{"formula": "half-Heusler BiPtCe", "xc": "PET-OMat-S (machine-learned potential)", "formation energy per atom [eV per atom]": -0.92}
{"formula": "rhombohedral ordered GaSe0.5S0.5", "sg": "R3m", "xc": "PBE+D3(BJ)", "formation energy per atom [eV per atom]": -0.63}
{"formula": "monoclinic InSc4LaN6", "sg": "C2/m", "xc": "MACE-MPA-0+D3(BJ) (machine-learned potential)", "formation energy per atom [eV per atom]": -1.55}
{"formula": "orthorhombic AlB7N8", "sg": "Imm2", "xc": "DFT (LDA)", "remark": "doubtful: it includes the strain energy of another functional's geometry", "formation energy per atom [eV per atom]": -1.46}
{"formula": "tetragonal Pt2YSb2", "sg": "I4/mmm", "xc": "PET-OMat-S (machine-learned potential)", "formation energy per atom [eV per atom]": -0.57}
{"formula": "orthorhombic ordered Cd0.75Hg0.25Se", "sg": "Cmmm", "xc": "vdW-DF-cx", "remark": "doubtful: it includes the strain energy of another functional's geometry", "formation energy per atom [eV per atom]": -0.45}
{"formula": "monoclinic ordered InSe0.5S0.5", "sg": "Cm", "case": "ordered Cm structure with 39% unlike-atom pairs", "xc": "PET-OMat-S (machine-learned potential)", "remark": "doubtful: it includes the strain energy of another functional's geometry", "formation energy per atom [eV per atom]": -0.52}
{"formula": "Y4SbO4Cl", "sg": "P2/m", "xc": "MACE-MPA-0 (machine-learned potential)", "formation energy per atom [eV per atom]": -2.97}
{"formula": "cubic SnNi2Pd", "sg": "Fm-3m", "xc": "SevenNet-l3i5 (machine-learned potential)", "formation energy per atom [eV per atom]": -0.23}
{"formula": "orthorhombic AlGa3P3Sb", "sg": "Pmm2", "xc": "DFT (r2SCAN)", "formation energy per atom [eV per atom]": -0.45}
{"formula": "Cd3FeC4O12", "sg": "P-1", "xc": "PBE+U", "formation energy per atom [eV per atom]": -1.77}
{"formula": "orthorhombic PbVCSn", "sg": "Pmm2", "xc": "DFT (LDA)", "formation energy per atom [eV per atom]": 0.67}